Relaxed structures from a DFT study of interstitial Be at the B core of the 30° Shockley partial in BAs (F-43m)

They can include metastable forms and reference structures, such as a clean host or a free molecule. Learned potentials proposed many of the starting structures, and made any amorphous part.

The defect in the perfect supercell (As288B288Be, charge +1, net moment 1 μB), relaxed in r2SCAN:
577
Lattice="17.5808 -16.5754 0 17.5808 16.5754 0 0 0 13.5337" pbc="T T T"
As 17.583 -14.502 0
B 19.536 -13.814 0
As 13.675 -11.739 0
As 19.534 -11.742 0
B 21.488 -11.053 0
B 15.628 -11.05 0
As 9.767 -8.978 0
As 15.627 -8.978 0
As 21.484 -8.98 0
B 11.721 -8.288 0
B 17.581 -8.288 0
B 23.44 -8.295 0
As 11.72 -6.216 0
As 17.579 -6.216 0
As 23.423 -6.222 0
B 7.814 -5.526 0
B 13.674 -5.526 0
B 19.532 -5.524 0
B 25.403 -5.522 0
As 7.814 -3.455 0
As 13.673 -3.455 0
As 19.529 -3.453 0
As 25.335 -3.412 0
As 31.268 -3.449 0
B 3.909 -2.763 0
B 9.768 -2.765 0
B 15.626 -2.764 0
B 21.482 -2.76 0
B 27.348 -2.775 0.001
As 3.908 -0.692 0
As 9.767 -0.693 0
As 15.626 -0.692 0
As 21.484 -0.688 0
As 27.348 -0.672 -0.001
As 33.213 -0.687 0
B 0.004 0.001 0
B 5.861 -0.003 0
B 11.72 -0.003 0
B 17.579 0 0
B 23.436 0.004 0
B 29.307 0.003 0
As 5.86 2.069 0
As 11.721 2.068 0
As 17.58 2.071 0
As 23.439 2.077 0
As 29.302 2.076 0
B 7.814 2.757 0
B 13.674 2.758 0
B 19.533 2.763 0
B 25.393 2.764 0
B 31.257 2.764 0
As 7.812 4.828 0
As 13.676 4.829 0
As 19.534 4.835 0
As 25.394 4.837 0
B 9.767 5.512 0
B 15.629 5.522 0
B 21.487 5.526 0
B 27.348 5.525 0
As 9.767 7.582 0
As 15.631 7.594 0
As 21.488 7.597 0
B 11.727 8.252 0
B 17.583 8.287 0
B 23.441 8.288 0
As 11.78 10.317 0
As 17.586 10.358 0
As 23.442 10.359 0
B 13.709 11.056 0
B 19.538 11.05 0
As 19.538 13.122 0
B 15.639 13.816 0
B 16.607 -13.811 1.692
As 16.605 -11.74 1.692
As 22.462 -11.746 1.692
B 18.558 -11.05 1.692
B 12.698 -11.05 1.692
As 12.697 -8.978 1.691
As 18.556 -8.979 1.692
As 24.409 -8.99 1.694
B 8.791 -8.288 1.691
B 14.651 -8.288 1.692
B 20.51 -8.289 1.692
As 26.341 -6.258 1.741
As 8.791 -6.216 1.691
As 14.65 -6.217 1.691
As 20.507 -6.217 1.691
B 10.744 -5.526 1.691
B 16.603 -5.526 1.692
B 22.46 -5.523 1.696
B 28.317 -5.52 1.68
As 4.885 -3.454 1.692
As 10.744 -3.455 1.692
As 16.602 -3.454 1.692
As 22.45 -3.452 1.696
As 28.354 -3.412 1.741
B 6.838 -2.764 1.692
B 12.697 -2.764 1.692
B 18.554 -2.762 1.692
B 24.395 -2.747 1.716
B 30.31 -2.747 1.697
As 0.979 -0.691 1.692
As 6.838 -0.693 1.692
As 12.697 -0.693 1.692
As 18.555 -0.69 1.692
As 24.412 -0.678 1.695
As 30.285 -0.679 1.694
B 2.932 -0.001 1.692
B 8.791 -0.003 1.692
B 14.65 -0.002 1.692
B 20.508 0.002 1.692
B 26.367 0.004 1.696
B 32.239 0.005 1.692
As 2.93 2.07 1.692
As 8.79 2.068 1.692
As 14.651 2.069 1.692
As 20.509 2.073 1.692
As 26.371 2.076 1.691
As 32.234 2.076 1.692
B 4.884 2.759 1.692
B 10.744 2.757 1.692
B 16.604 2.761 1.692
B 22.462 2.765 1.692
B 28.325 2.764 1.692
As 10.745 4.828 1.693
As 16.605 4.833 1.692
As 22.464 4.836 1.692
As 28.325 4.836 1.692
B 6.835 5.516 1.692
B 12.699 5.516 1.693
B 18.558 5.525 1.692
B 24.417 5.526 1.692
As 12.704 7.586 1.697
As 18.559 7.596 1.692
As 24.418 7.598 1.691
B 8.786 8.252 1.697
B 14.655 8.284 1.692
B 20.512 8.288 1.692
As 14.663 10.356 1.697
As 20.513 10.359 1.692
B 22.466 11.05 1.692
B 16.613 11.051 1.693
As 16.61 13.122 1.693
B 18.562 13.813 1.692
As 17.582 -14.503 3.384
B 19.535 -13.814 3.383
As 13.674 -11.739 3.383
As 19.534 -11.742 3.384
B 21.487 -11.053 3.384
B 15.628 -11.05 3.383
As 9.767 -8.978 3.383
As 15.627 -8.978 3.383
As 21.484 -8.981 3.384
B 11.721 -8.288 3.383
B 17.58 -8.288 3.383
B 23.438 -8.291 3.386
As 11.72 -6.217 3.383
As 17.578 -6.217 3.383
As 23.429 -6.219 3.389
B 7.814 -5.526 3.383
B 13.673 -5.526 3.383
B 19.531 -5.525 3.384
B 25.375 -5.519 3.411
As 7.814 -3.455 3.383
As 13.673 -3.455 3.383
As 19.528 -3.453 3.385
As 31.266 -3.452 3.391
As 25.388 -3.448 3.392
B 3.909 -2.763 3.383
B 9.768 -2.764 3.383
B 15.626 -2.763 3.383
B 21.48 -2.76 3.388
B 27.337 -2.747 3.411
As 3.908 -0.692 3.383
As 9.767 -0.693 3.383
As 15.626 -0.692 3.383
As 21.483 -0.688 3.384
As 27.347 -0.678 3.389
As 33.212 -0.688 3.385
B 0.003 0.001 3.384
B 5.861 -0.002 3.383
B 11.72 -0.003 3.383
B 17.579 0 3.384
B 23.435 0.006 3.388
B 29.303 0.004 3.385
As 5.86 2.069 3.384
As 11.721 2.068 3.384
As 17.58 2.071 3.383
As 23.439 2.077 3.384
As 29.302 2.077 3.384
B 7.814 2.758 3.384
B 13.674 2.758 3.384
B 19.533 2.763 3.384
B 25.393 2.765 3.384
B 31.256 2.764 3.384
As 7.813 4.829 3.385
As 13.676 4.829 3.385
As 19.534 4.835 3.383
As 25.394 4.837 3.383
B 9.768 5.515 3.385
B 15.628 5.523 3.384
B 21.487 5.526 3.383
B 27.348 5.526 3.383
As 9.769 7.585 3.391
As 15.631 7.594 3.385
As 21.488 7.597 3.383
B 11.721 8.28 3.383
B 17.583 8.287 3.384
B 23.441 8.288 3.383
As 11.729 10.352 3.396
As 17.586 10.358 3.385
As 23.442 10.359 3.383
B 13.68 11.052 3.383
B 19.538 11.05 3.384
As 19.538 13.122 3.384
B 15.636 13.815 3.385
B 16.605 -13.812 5.075
As 16.604 -11.741 5.075
As 22.463 -11.743 5.075
B 18.557 -11.051 5.075
B 12.698 -11.05 5.075
As 12.697 -8.978 5.075
As 18.556 -8.979 5.075
As 24.416 -8.982 5.076
B 8.791 -8.288 5.075
B 14.65 -8.288 5.075
B 20.509 -8.289 5.076
As 8.791 -6.216 5.075
As 14.649 -6.216 5.075
As 20.505 -6.217 5.077
As 26.371 -6.22 5.084
B 10.744 -5.526 5.075
B 16.602 -5.526 5.075
B 22.457 -5.524 5.079
B 28.321 -5.523 5.078
As 4.885 -3.454 5.075
As 10.744 -3.455 5.075
As 16.601 -3.454 5.075
As 22.458 -3.452 5.077
As 28.328 -3.452 5.083
B 6.838 -2.764 5.075
B 12.697 -2.764 5.075
B 18.553 -2.762 5.076
B 24.41 -2.757 5.081
B 30.281 -2.759 5.076
As 0.979 -0.691 5.075
As 6.838 -0.693 5.075
As 12.697 -0.693 5.075
As 18.555 -0.69 5.075
As 24.415 -0.685 5.077
As 30.28 -0.688 5.076
B 2.932 -0.001 5.075
B 8.791 -0.003 5.075
B 14.65 -0.002 5.075
B 20.507 0.002 5.076
B 26.367 0.006 5.079
B 32.234 0.002 5.075
As 2.931 2.071 5.075
As 8.791 2.068 5.075
As 14.651 2.069 5.076
As 20.509 2.074 5.075
As 26.37 2.078 5.076
As 32.233 2.074 5.075
B 4.884 2.76 5.075
B 10.744 2.758 5.076
B 16.603 2.761 5.075
B 22.462 2.765 5.076
B 28.325 2.765 5.076
As 10.745 4.829 5.077
As 16.605 4.833 5.075
As 22.464 4.837 5.075
As 28.325 4.837 5.075
B 6.836 5.521 5.076
B 12.697 5.521 5.075
B 18.558 5.525 5.075
B 24.417 5.527 5.075
As 12.699 7.594 5.077
As 18.559 7.596 5.075
As 24.418 7.598 5.075
B 8.788 8.284 5.077
B 14.652 8.286 5.075
B 20.512 8.288 5.075
As 14.653 10.358 5.076
As 20.513 10.359 5.075
B 22.466 11.05 5.075
B 16.607 11.051 5.075
As 16.61 13.122 5.077
B 18.562 13.813 5.076
As 17.582 -14.503 6.767
B 19.535 -13.814 6.767
As 13.674 -11.74 6.767
As 19.534 -11.742 6.767
B 15.628 -11.05 6.767
B 21.487 -11.052 6.767
As 9.767 -8.978 6.767
As 15.626 -8.979 6.767
As 21.485 -8.981 6.767
B 11.721 -8.288 6.767
B 17.579 -8.288 6.767
B 23.438 -8.29 6.767
As 11.72 -6.216 6.767
As 17.577 -6.217 6.767
As 23.436 -6.218 6.767
B 7.815 -5.526 6.767
B 13.673 -5.526 6.767
B 19.529 -5.525 6.767
B 25.389 -5.523 6.767
As 7.815 -3.455 6.767
As 13.673 -3.455 6.767
As 19.53 -3.453 6.767
As 25.392 -3.452 6.767
As 31.26 -3.453 6.767
B 3.91 -2.763 6.767
B 9.768 -2.764 6.767
B 15.625 -2.764 6.767
B 21.482 -2.76 6.767
B 27.344 -2.758 6.767
As 3.909 -0.692 6.767
As 9.768 -0.693 6.767
As 15.626 -0.692 6.767
As 21.484 -0.689 6.767
As 27.348 -0.685 6.767
As 33.211 -0.689 6.767
B 0.002 0.001 6.767
B 5.861 -0.002 6.767
B 11.721 -0.003 6.767
B 17.579 0 6.767
B 23.437 0.004 6.767
B 29.302 0.003 6.767
As 5.861 2.07 6.767
As 11.721 2.068 6.767
As 17.58 2.071 6.767
As 23.439 2.076 6.767
As 29.302 2.075 6.767
B 7.814 2.759 6.767
B 13.674 2.76 6.767
B 19.532 2.763 6.767
B 25.392 2.767 6.767
B 31.256 2.764 6.767
As 7.813 4.831 6.767
As 13.675 4.831 6.767
As 19.534 4.835 6.767
As 25.394 4.838 6.767
B 9.767 5.52 6.767
B 15.628 5.524 6.767
B 21.487 5.526 6.767
B 27.348 5.526 6.767
As 9.768 7.592 6.767
As 15.629 7.595 6.767
As 21.488 7.598 6.767
B 11.72 8.285 6.767
B 17.582 8.287 6.767
B 23.441 8.288 6.767
As 11.723 10.357 6.766
As 17.584 10.359 6.767
As 23.442 10.359 6.767
B 13.675 11.051 6.767
B 19.537 11.05 6.767
As 19.538 13.122 6.767
B 15.631 13.814 6.767
B 16.606 -13.812 8.458
As 16.604 -11.741 8.458
As 22.463 -11.743 8.458
B 18.557 -11.051 8.458
B 12.698 -11.05 8.458
As 12.697 -8.978 8.458
As 18.556 -8.979 8.458
As 24.416 -8.982 8.457
B 8.791 -8.288 8.458
B 14.65 -8.288 8.458
B 20.509 -8.289 8.458
As 8.791 -6.216 8.459
As 14.649 -6.216 8.459
As 20.505 -6.217 8.457
As 26.371 -6.22 8.45
B 10.744 -5.526 8.459
B 16.602 -5.526 8.459
B 22.457 -5.524 8.455
B 28.321 -5.523 8.455
As 4.885 -3.454 8.458
As 10.744 -3.455 8.459
As 16.601 -3.454 8.458
As 22.458 -3.452 8.457
As 28.328 -3.451 8.45
B 6.838 -2.764 8.459
B 12.697 -2.764 8.459
B 18.553 -2.762 8.458
B 24.41 -2.757 8.453
B 30.281 -2.759 8.457
As 0.979 -0.691 8.458
As 6.838 -0.693 8.458
As 12.697 -0.693 8.459
As 18.555 -0.69 8.458
As 24.415 -0.685 8.457
As 30.28 -0.687 8.457
B 2.932 -0.001 8.458
B 8.791 -0.003 8.458
B 14.65 -0.002 8.458
B 20.507 0.002 8.458
B 26.367 0.007 8.455
B 32.234 0.002 8.458
As 2.931 2.071 8.458
As 8.791 2.068 8.458
As 14.651 2.069 8.458
As 20.509 2.074 8.458
As 26.37 2.078 8.457
As 32.233 2.074 8.458
B 4.884 2.76 8.458
B 10.744 2.758 8.458
B 16.603 2.761 8.459
B 22.462 2.765 8.458
B 28.325 2.765 8.458
As 10.745 4.829 8.457
As 16.605 4.833 8.458
As 22.464 4.837 8.458
As 28.325 4.837 8.458
B 6.836 5.521 8.458
B 12.697 5.521 8.458
B 18.558 5.525 8.458
B 24.417 5.527 8.458
As 12.699 7.594 8.457
As 18.559 7.596 8.458
As 24.418 7.598 8.458
B 8.788 8.284 8.457
B 14.652 8.286 8.459
B 20.512 8.288 8.458
As 14.653 10.358 8.457
As 20.514 10.359 8.458
B 22.466 11.05 8.458
B 16.608 11.051 8.458
As 16.61 13.122 8.457
B 18.562 13.813 8.458
As 17.582 -14.503 10.15
As 13.674 -11.739 10.15
As 19.534 -11.742 10.15
B 21.487 -11.053 10.15
As 21.484 -8.981 10.149
B 23.438 -8.291 10.148
As 23.429 -6.219 10.145
B 19.531 -5.525 10.149
B 25.376 -5.519 10.123
As 19.528 -3.453 10.149
As 31.266 -3.452 10.143
As 25.387 -3.448 10.142
B 21.48 -2.76 10.146
B 27.336 -2.747 10.123
As 3.908 -0.692 10.15
As 21.483 -0.688 10.149
As 27.347 -0.678 10.145
As 33.212 -0.688 10.149
B 0.004 0.001 10.15
B 23.436 0.006 10.146
B 29.303 0.004 10.148
As 5.86 2.069 10.15
As 11.721 2.068 10.15
As 23.439 2.077 10.149
As 29.302 2.077 10.149
B 7.814 2.758 10.15
B 13.674 2.758 10.15
B 25.393 2.765 10.149
B 31.256 2.764 10.15
As 7.813 4.829 10.149
As 13.676 4.829 10.148
As 25.394 4.837 10.15
B 9.768 5.515 10.149
B 15.628 5.523 10.15
As 9.77 7.585 10.143
As 15.631 7.594 10.148
B 17.583 8.287 10.15
As 11.73 10.352 10.137
As 17.586 10.358 10.148
B 19.538 11.05 10.149
As 19.538 13.122 10.149
B 15.636 13.815 10.148
B 19.535 -13.814 10.15
B 15.628 -11.05 10.15
As 9.767 -8.978 10.15
As 15.627 -8.978 10.15
B 11.721 -8.288 10.15
B 17.58 -8.288 10.15
As 11.72 -6.217 10.15
As 17.578 -6.216 10.15
B 7.814 -5.526 10.15
B 13.673 -5.526 10.15
As 7.814 -3.455 10.15
As 13.673 -3.455 10.15
B 3.909 -2.763 10.15
B 9.768 -2.765 10.15
B 15.626 -2.764 10.15
As 9.767 -0.693 10.15
As 15.626 -0.692 10.15
B 5.861 -0.002 10.15
B 11.72 -0.003 10.15
B 17.579 0 10.15
As 17.58 2.071 10.15
B 19.533 2.763 10.15
As 19.534 4.835 10.15
B 21.487 5.526 10.15
B 27.348 5.526 10.15
As 21.488 7.597 10.15
B 11.721 8.28 10.15
B 23.441 8.288 10.15
As 23.442 10.359 10.15
B 13.68 11.052 10.15
B 16.607 -13.811 11.842
As 16.605 -11.74 11.842
As 22.462 -11.746 11.841
B 18.558 -11.05 11.842
B 12.698 -11.05 11.842
As 12.697 -8.978 11.842
As 18.556 -8.979 11.842
As 24.409 -8.99 11.84
B 8.791 -8.288 11.842
B 14.651 -8.288 11.842
B 20.51 -8.289 11.841
As 26.341 -6.259 11.793
As 8.791 -6.216 11.842
As 14.65 -6.216 11.842
As 20.507 -6.217 11.842
B 10.744 -5.526 11.842
B 16.603 -5.526 11.842
B 22.459 -5.523 11.838
As 4.885 -3.454 11.842
As 10.744 -3.455 11.842
As 16.602 -3.454 11.842
As 22.45 -3.452 11.838
As 28.355 -3.411 11.793
B 6.838 -2.764 11.842
B 12.697 -2.764 11.842
B 18.554 -2.762 11.842
B 24.395 -2.747 11.818
B 30.311 -2.747 11.837
As 0.979 -0.691 11.841
As 6.838 -0.693 11.842
As 12.697 -0.693 11.842
As 18.555 -0.69 11.842
As 24.411 -0.678 11.838
As 30.285 -0.679 11.84
B 2.932 -0.001 11.842
B 8.791 -0.003 11.842
B 14.65 -0.002 11.842
B 20.508 0.002 11.842
B 26.367 0.004 11.837
B 32.239 0.005 11.841
As 2.93 2.07 11.842
As 8.79 2.068 11.842
As 14.651 2.069 11.842
As 20.509 2.073 11.842
As 26.371 2.076 11.842
As 32.234 2.076 11.841
B 4.884 2.759 11.842
B 10.744 2.757 11.842
B 16.604 2.761 11.842
B 22.462 2.765 11.842
B 28.325 2.764 11.841
As 10.745 4.827 11.841
As 16.605 4.833 11.842
As 22.464 4.836 11.842
As 28.325 4.836 11.842
B 6.835 5.516 11.842
B 12.699 5.516 11.841
B 18.558 5.525 11.842
B 24.417 5.526 11.842
As 12.704 7.586 11.836
As 18.559 7.596 11.842
As 24.418 7.598 11.842
B 8.787 8.252 11.837
B 14.654 8.285 11.841
B 20.512 8.288 11.842
As 14.663 10.356 11.836
As 20.513 10.359 11.841
B 22.466 11.05 11.842
B 16.613 11.051 11.84
As 16.61 13.123 11.84
B 18.562 13.813 11.842
B 28.319 -5.522 11.852
Be 27.344 -4.837 13.53
